{"formula": "β-Si3N4(0001) with 6.0 × 10¹⁴ NH2/cm² and 6.0 × 10¹⁴ NH/cm²", "case": "etch step (*N)2SnF2 + HF(g) + H2O(g) → (*N)SnF3···*NH + H2O(g) (HF adding across the Sn-N back bond, with H2O as the proton's relay; once the site has reacted with 1 HF; Sn in place of the reacting Si atom; the site also has a dative bond to *NH2), simulation cell of 1.50 nm²", "xc": "RPBE//r2SCAN+rVV10", "remark": "r2SCAN+rVV10 missed its lab check on barriers", "relative TS energy (separated reactants = 0) [eV]": 0.32, "activation energy of the reverse reaction starting from the adsorbed products [eV]": 0.79, "overall energy barrier (largest increase from any state to a subsequent one, including desorption) [eV]": 0.95}
{"formula": "α-cristobalite SiO2(101) with 4.9 single silanols per nm²", "case": "etch step (*O)SiF(CH3)2 + HF(g) + NH3(g) → *OH + NH3(g) + SiF2(CH3)2(g) (HF breaking the last Si-O back bond, with NH3 as the proton's relay), 1.63 nm² cell", "xc": "HSE06-D3(BJ)//r2SCAN+rVV10", "remark": "r2SCAN+rVV10 missed its lab check on barriers; a barrierless path may exist; a higher saddle may lie on the way", "relative TS energy (separated reactants = 0) [eV]": -0.71, "activation energy of the reverse reaction starting from the adsorbed products [eV]": 0.40}